{"formula": "gas-phase dissociative attachment (e + ZrF(OH)2 → OH⁻ + ZrF(OH))", "xc": "CCSD(T)//ωB97X-D3(BJ)", "remark": "not checked against measurements; a ground state's spin is unsure", "thermochemical threshold energy at 0 K [eV]": 4.03}
{"formula": "MoSe2 (5 layers, AbA BcB CaC AbA BcB stacking order)", "case": "stacking listed bottom to top, anions in uppercase", "xc": "rev-vdW-DF2 with spin-orbit coupling", "remark": "not checked against measurements", "conduction band minimum relative to the vacuum above (at 0.56 of the way from Γ to K) [eV]": -4.446, "share of the conduction band minimum on layer 1 from the bottom [%]": 27, "share of the conduction band minimum on layer 2 from the bottom [%]": 40, "share of the conduction band minimum on layer 3 from the bottom [%]": 24, "share of the conduction band minimum on layer 4 from the bottom [%]": 8, "share of the conduction band minimum on layer 5 from the bottom [%]": 2}
{"formula": "F⁻-induced Si–Si bond scission in the silicon model cluster Si(OH)F2–SiH3 in water", "case": "microsolvated by 3 extra waters, 1 mol/L etchant, associative route, not the most favorable path found", "xc": "ωB97M-V/C-PCM//B3LYP-D4", "remark": "this method missed its lab check", "Gibbs energy barrier at 25 °C (largest rise from the reactants or any minimum reached first) [kJ/mol]": 70.6}
{"formula": "the reaction Ru(tmm)(CO)3* + O* → Ru(CH2C(CH)CH2)(CO)3* + OH* on Ru(10-15)", "case": "tmm: trimethylenemethane", "xc": "optB88-vdW//rev-vdW-DF2", "remark": "the same calculation in rev-vdW-DF2 missed its lab check; a lower path, on which other bonds change too, may exist; only an estimate, as no saddle converged", "activation barrier from the separately adsorbed reactants [eV]": 1.80}
{"formula": "otherwise H-covered Si(001)-(2×1) with SB steps (rebonded)", "case": "reaction SiF4(g) → SiF3* + F* (dissociative adsorption) at two neighbouring rebonded atoms at a step's foot (bare Si and bare Si), surface supercell of 4.73 nm²", "xc": "r2SCAN+rVV10", "zero-point correction to the activation barrier (from the adsorbed state) [eV]": -0.01, "zero-point correction to the transition-state energy (relative to the separated reactants) [eV]": -0.02, "zero-point correction to the adsorption energy before reaction [eV]": -0.01, "zero-point correction to the reaction energy (from the separated reactants to the product) [eV]": 0.02}
{"formula": "cobalt disilicide (CoSi2)", "sg": "Fm-3m, #225", "case": "CaF2-type, under uniaxial tensile stress along [100]", "xc": "RPBE", "remark": "the same calculation in r2SCAN missed its lab check; in r2SCAN an instability sets in before the peak", "ideal tensile strength (first peak of the true stress) [GPa]": 34.9}
{"formula": "low-density a-InGaZnO4 (ρ = 4.75 g/cm³)", "case": "O atom (bonded to 2 In and 1 Zn; 2.53 Å from the defect) at an O vacancy holding two H (charge 0; as two H on metals; the missing O was bonded to 2 In, 1 Ga and 1 Zn; nearest metals Zn at 2.0 Å, Ga at 2.4 Å, In at 2.5 Å, In at 2.5 Å and Ga at 3.3 Å)", "xc": "DFT (r2SCAN)", "remark": "such values missed their lab check; a learned potential made the glass", "quadrupole coupling C_Q of ¹⁷O [MHz]": 5.51, "field-gradient asymmetry η": 0.65}
{"formula": "vitreous TiSi2O6", "case": "reaction Ti-O + H2O → Ti-OH + H-O of one molecule with one Ti-O bond, scission of one typical 1.79 Å bond, first shell of attacked Ti: 4 O, of departing O: 1 Si + 1 Ti, O-centered angle involving this bond 165°", "xc": "rev-vdW-DF2 on r2SCAN+rVV10 geometries", "remark": "barely checked against measurements; a learned potential made the glass; other bonds change too; probably about 0.2 eV too low, to judge by coupled cluster on molecules; the search is unsure in glasses with a metal; the attacked bond doesn't fully break; counted from a lower form of the glass", "transition-state energy (relative to the free gas and the empty glass) [eV]": 0.52}
{"formula": "adsorbate-free Cu(111) surface", "case": "ordered monolayer of the thiol C4H10S (R-SH → RS* + ½ H2, R = butyl), 5.21 molecules/nm², 2 per cell", "xc": "rev-vdW-DF2", "remark": "without the metal adatoms that real thiolates bind", "number of gauche bonds in the tails [per cell]": 0, "mean number of bonds to the surface [per molecule]": 3, "mean bond length from the molecule's S to the surface's Cu [Å]": 2.41}
{"formula": "TiO2:Sc (rutile, 2 Sc_Ti + 1 V_O in 8 f.u.)", "case": "min-energy config. found, (110) film, 0% biaxial strain, SG Imm2, ideal rutile axes, a ≤ b", "xc": "DFT (PBEsol)", "remark": "not checked against measurements; for one orientation of the dopants", "lattice constant a [Å]": 4.650, "lattice constant b [Å]": 4.650, "lattice constant c [Å]": 3.045, "volume per formula unit [Å³]": 32.85, "largest deviation of a cell angle from 90° [degrees]": 3.8}
{"formula": "gaseous SnClBr3", "case": "name: tribromochlorotin", "xc": "CCSD(T)//ωB97X-D3(BJ)", "remark": "not checked against measurements", "vertical ionization energy [eV]": 11.09, "adiabatic ionization energy [eV]": 10.47, "vertical electron affinity [eV]": 1.48, "adiabatic electron affinity [eV]": 2.51, "anion vertical detachment energy [eV]": 3.46}
{"formula": "polar orthorhombic (Pca21) Hf0.5Zr0.5O2 with Ti on 6.25% of the cation sites", "case": "stress-free, one quasi-random Hf15Zr15Ti2O64 cell", "xc": "DFT-LDA", "mean static permittivity (at fixed strain)": 24.6, "static permittivity along the long axis a (at fixed strain)": 21.7, "static permittivity along b (at fixed strain)": 27.4, "static permittivity along the polar axis c (at fixed strain)": 24.7}